First-principles data

crystal; case; theory; remark; doping reaction energy (reactant: rutile TiO₂, by-product: monoclinic HfO₂) [eV per Ti]
slab model of the monoclinic Hf₀.₅Zr₀.₅O₂ (1̄11) surface (P21/c, free-standing, 6 cation layers); Hf and Zr in alternate planes, with 2 H2O taken up on each face, doped with 1 Ti for Hf per 44 Å² cell, dopants in the middle layers; one-shot HSE06 on r2SCAN+rVV10 orbitals and geometries; not checked against measurements; 0.412